Within r²SCAN+rVV10, NaCa3ZnAsSe3 (P4/nmm) is found to have a volume of 23.8 Å³/atom. Ta3Ru8Sn5 (P4/mmm) (compare: mixture) was studied in RPBE against the same mixture relaxed again, where its energy in RPBE above the mixture of its competing phases equals 34 meV per atom. Cd4Al6O13 (R-3) was studied in HSE06, where its calculated least direct gap equals 2.90 eV and its calculated band gap with spin-orbit coupling equals 2.89 eV. Within r²SCAN, Mg2Zr3N5 (Cmmm) is found to have a formation energy of -1.69 eV/atom. Cs2SrSb4O12 (R-3) was studied in a learned potential, on slabs that it relaxed and DFT didn't, where its mean surface energy of the equilibrium shape, from slabs that a learned potential relaxed and DFT didn't equals 0.21 J/m², its share of the equilibrium shape on its main form of face, from slabs that a learned potential relaxed and DFT didn't equals 84 %, its flatness of the equilibrium shape, from slabs that a learned potential relaxed and DFT didn't equals 9.49, its elongation of the equilibrium shape, from slabs that a learned potential relaxed and DFT didn't equals 1 and its sphericity of the equilibrium shape, from slabs that a learned potential relaxed and DFT didn't equals 0.45. Within r²SCAN+rVV10, K2PbSnBr2Cl4 (P21/c) is found to have a volume of 31.8 Å³/atom. Ba2HfTiO6 (Fm-3m) was studied in r²SCAN+U, where its formation energy equals -3.58 eV/atom. Within r²SCAN+rVV10, RhIn13Bi13 (R3) is found to have a net magnetic moment of 0.00 μB/atom. Y7HfN8 (Fm-3m) was studied in r²SCAN, where its volume equals 14.2 Å³/atom. The (001) surface of YNi4Si (Cmmm) was studied in r²SCAN, where its adsorption energy of whole NH3 in r2SCAN equals -0.94 eV. Within r²SCAN, ReN2 (P21/c) is found to have a volume of 10.1 Å³/atom. Within r²SCAN, Ba7Ru4O15Cl2 (R-3m) is found to have a density of 5.51 g/cm³, an energy above competing phases of -2 meV/atom, a cohesive energy of 5.31 eV/atom and a states at Fermi level of 0.08 per eV per atom. Within r²SCAN, the (110) surface of Ni8Zn3Si13 (F-43m) (non-spin-polarized) is found to have a surface energy of 1.52 J/m2. Zr7TiNi7As8H (Pm) was studied in r²SCAN, where its volume equals 15.1 Å³/atom. The (011) surface of Pt2GaSi (P21/m) was studied in r²SCAN, where its surface energy equals 1.31 J/m2. NaSnGe4N7 (P31c) (non-spin-polarized) was studied in r²SCAN, where its calculated band gap equals 1.44 eV.